Computed values

(001) SnF<sub>4</sub>, reaction Sn(NMe3)2* + 4 F* → Sn vacancy + SnF4(NMe3)2(g) at a top Sn atom (originally bonded to 6 F), 1.65 nm² slab cell / ωB97M-V//r2SCAN+rVV10 (remark: not checked against measurements; a state may be metastable) / desorption energy of the etch product: 2.80 eV